| formula | symmetry | method | cell volume per atom [A^3/atom] |
|---|---|---|---|
| Ga₇NP₃As₃ | R3m | PBEsol | 19.9 |